{"formula": "MnGa2Al6", "sg": "P-62c, No. 190", "xc": "r2SCAN meta-GGA", "density [g/cm³]": 4.320, "mean distance to the nearest neighbour [Å]": 2.559, "lattice constant a [Å]": 7.091, "lattice constant c [Å]": 6.291}
{"formula": "CsBaP", "sg": "F-43m, No. 216", "xc": "HSE06 hybrid DFT", "density [g/cm³]": 3.999, "mean distance to the nearest neighbour [Å]": 3.437, "lattice constant a [Å]": 7.938, "mean distance from the Cs site to its 4 nearest neighbours [Å]": 3.437}
{"formula": "Li2CuCl3", "sg": "I4/mmm, No. 139", "xc": "HSE06 hybrid DFT", "density [g/cm³]": 3.006, "mean distance to the nearest neighbour [Å]": 2.563, "lattice constant a [Å]": 3.626, "lattice constant c [Å]": 15.44, "mean distance from the Li site to its 6 nearest neighbours [Å]": 2.566}
{"formula": "Ti4FeC2N3", "sg": "R3m, No. 160", "xc": "r2SCAN meta-GGA", "density [g/cm³]": 5.534, "mean distance to the nearest neighbour [Å]": 2.092, "lattice constant a [Å]": 3.024, "lattice constant c [Å]": 35.61, "mean distance from the Fe site to its 6 nearest neighbours [Å]": 2.031}